Simulation summary

Task: estimate the HSE06 on r2SCAN geometries result for an In atom (neighbours O at 2.15, 2.17, 2.27 and 2.37 Å; nearest metal Zn at 2.95 Å; 2.23 Å from the defect) with the most spin in its sphere at an O vacancy holding one H (charge 0; as H on metal; the missing O was bonded to 2 In, 1 Ga and 1 Zn; nearest metals Ga at 2.1 Å, In at 2.2 Å, Zn at 2.3 Å, In at 2.3 Å and Zn at 3.3 Å) in amorphous InGaZnO4 (remark: a learned potential made the glass; the structure isn't a minimum in HSE06; it may ionize in a larger cell; this form is never the stable one in HSE06).
Answer: s-projected atomic spin population (PAW sphere) 0.244 electrons, p spin population ρ_p inside the atom's PAW sphere 0.077 electrons and n_d↑ − n_d↓ in the atom's PAW sphere 0.002 electrons

Task: estimate the HSE06 on r2SCAN geometries result for an O atom (neighbours Ga at 1.85 Å (which has 4 O), Ga at 1.89 Å (4 O), Ga at 1.97 Å (3 O); 3.5 Å from the defect) at an O vacancy holding one H (charge 0; as H on metal; the missing O was bonded to 1 Ga and 3 Zn; nearest metals Ga at 1.6 Å, Zn at 2.0 Å, Zn at 2.1 Å, Zn at 2.8 Å and Ga at 3.2 Å) in amorphous Ga-Zn-O with Ga:Zn = 1:5 (remark: a learned potential made the glass; this form is never the stable one in HSE06).
Answer: s-projected atomic spin population (PAW sphere) 0.006 electrons and p spin population ρ_p inside the atom's PAW sphere 0.033 electrons

Task: estimate the HSE06 on r2SCAN geometries result for a Ga atom (neighbours O at 1.82, 1.87 and 1.89 Å; nearest metal Ga at 2.97 Å; 1.66 Å from the defect) with the most spin in its sphere at an O vacancy (charge +1; the missing O was bonded to 3 Ga and 1 Zn; nearest metals Ga at 1.7 Å, Ga at 2.0 Å, Ga at 2.4 Å, Zn at 2.6 Å and Ga at 3.6 Å) in amorphous oxide with a metal composition of In:Ga:Zn = 1:4:1 (remark: a learned potential made the glass; this form is never the stable one in HSE06).
Answer: s-projected atomic spin population (PAW sphere) 0.095 electrons, p spin population ρ_p inside the atom's PAW sphere 0.104 electrons and n_d↑ − n_d↓ in the atom's PAW sphere 0.013 electrons

Q: What does LAK on r2SCAN geometries give for an O atom (neighbours Ga at 1.85 Å (which has 4 O), Ga at 1.90 Å (3 O), Ga at 1.96 Å (5 O); 3.2 Å from the defect) at an O vacancy holding one H (charge 0; as H on metal; the missing O was bonded to 1 In and 3 Ga; nearest metals Ga at 1.9 Å, Ga at 2.1 Å, In at 2.3 Å, Ga at 2.3 Å and In at 3.5 Å) in amorphous In-Ga oxide (In:Ga = 1:5) (remark: a learned potential made the glass; it may ionize in a larger cell; this form is never the stable one in HSE06)?
A: The s-projected atomic spin population (PAW sphere) is 0.011 electrons and the p spin population ρ_p inside the atom's PAW sphere is 0.047 electrons.